Calculated properties

C6 Ge2 Hf2 Ta5 (P3̄m1), face: (1 0 5) by a learned potential, on slabs that it relaxed and DFT didn't -> area-weighted surface energy of the Wulff shape (MLIP-relaxed slabs, no DFT relaxation) 1.69 J m-2, relative area of the predominant {hkl} family on the equilibrium crystal shape (ECS), from MLIP-optimized slabs without DFT reoptimization 56 %, flatness of the equilibrium crystal shape from slabs relaxed with a machine-learning potential rather than DFT 1.99, equilibrium crystal shape (ECS) elongation from MLFF-relaxed slabs without DFT relaxation 1, sphericity of the equilibrium crystal shape from slabs relaxed with a machine-learning potential rather than DFT 0.79, proportion of the equilibrium habit covered by {105} faces, based on MLP-relaxed slabs without DFT re-relaxation 56 %
Cr1 Hg2 V6 (I4/mmm) by a learned potential, on slabs that it relaxed and DFT didn't -> area-weighted surface energy of the Wulff shape (MLIP-relaxed slabs, no DFT relaxation) 1.63 J m-2, relative area of the predominant {hkl} family on the equilibrium crystal shape (ECS), from MLIP-optimized slabs without DFT reoptimization 49 %, flatness of the equilibrium crystal shape from slabs relaxed with a machine-learning potential rather than DFT 1.99, equilibrium crystal shape (ECS) elongation from MLFF-relaxed slabs without DFT relaxation 1, sphericity of the equilibrium crystal shape from slabs relaxed with a machine-learning potential rather than DFT 0.84